Computed values

Formula & Symmetry & Case & Functional & net magnetization [Bohr magnetons per atom] \\
\hline
monoclinic MnO$_2$S$_2$V & Pm & at 12 GPa & PBEsol & 0.37 \\